Calculated properties

- BaMgPt2Ga in I-4m2, No. 119: r²SCAN R(450 nm) 43 %, R(550 nm) 52 %, R(633 nm) 59 %, R(650 nm) 59 %
- Sc6IrSe2 in P-62m: r²SCAN R(450 nm) 36 %, R(550 nm) 53 %, R(633 nm) 59 %, R(650 nm) 60 %
- CoRu3As8 in P2/m, No. 10: r²SCAN R(450 nm) 48 %, R(550 nm) 46 %, R(633 nm) 45 %, R(650 nm) 45 %
- Ba2Ga5Sn3 in P-4m2: r²SCAN R(450 nm) 62 %, R(550 nm) 63 %, R(633 nm) 62 %, R(650 nm) 61 %
- SrMg4Ge2 in P42/mnm, No. 136: r²SCAN R(450 nm) 57 %, R(550 nm) 58 %, R(633 nm) 56 %, R(650 nm) 56 %
- MgAu5Ge in P4/mmm, No. 123: r²SCAN R(450 nm) 53 %, R(550 nm) 71 %, R(633 nm) 75 %, R(650 nm) 76 %
- ScPtAs in P-62m, No. 189: r²SCAN R(450 nm) 47 %, R(550 nm) 50 %, R(633 nm) 48 %, R(650 nm) 48 %
- LaRh2GeP in P4/nmm: r²SCAN R(450 nm) 43 %, R(550 nm) 42 %, R(633 nm) 48 %, R(650 nm) 50 %
- MgRu6Si5 in Immm, No. 71: r²SCAN R(450 nm) 42 %, R(550 nm) 38 %, R(633 nm) 32 %, R(650 nm) 31 %
- HfTiFeCo in F-43m, No. 216: r²SCAN R(450 nm) 55 %, R(550 nm) 53 %, R(633 nm) 52 %, R(650 nm) 53 %
- Sc2Ti4Si3N3 in C2/c, No. 15: r²SCAN R(450 nm) 46 %, R(550 nm) 51 %, R(633 nm) 52 %, R(650 nm) 52 %
- Ca5Ag4Ga in P4/mmm: r²SCAN R(450 nm) 50 %, R(550 nm) 58 %, R(633 nm) 67 %, R(650 nm) 68 %
- InMo3Se3 in P63/m: r²SCAN R(450 nm) 46 %, R(550 nm) 48 %, R(633 nm) 44 %, R(650 nm) 43 %
- Zr2CP in P63/mmc, No. 194: r²SCAN R(450 nm) 45 %, R(550 nm) 40 %, R(633 nm) 41 %, R(650 nm) 42 %
- Sc3CoB7 in Cmcm, No. 63: r²SCAN R(450 nm) 45 %, R(550 nm) 42 %, R(633 nm) 42 %, R(650 nm) 42 %
- Sr3Ir2Ge4 in C2/m, No. 12: r²SCAN R(450 nm) 39 %, R(550 nm) 40 %, R(633 nm) 40 %, R(650 nm) 39 %